Simulation summary

crystal & system & functional & remark & lg(δD) for surface mass transport, δD in cm³/s, T = 100 °C, across [$\bar{1}$10], stoichiometric crystal & lg(δD) for surface mass transport, δD in cm³/s, T = 300 °C, across [$\bar{1}$10], stoichiometric crystal & lg(δD) for surface mass transport, δD in cm³/s, T = 400 °C, across [$\bar{1}$10], stoichiometric crystal \\
\hline
Si vacancy on the Mo/Si-terminated (110) surface of C11b MoSi$_2$ & non-reconstructed surface & r2SCAN + transition-state theory with r2SCAN vibrations & this method missed its lab check on pure metals' adatoms; this ideal face wouldn't be stable in equilibrium; may not be converged with the cell's size & -34.9 & -26.3 & -23.9 \\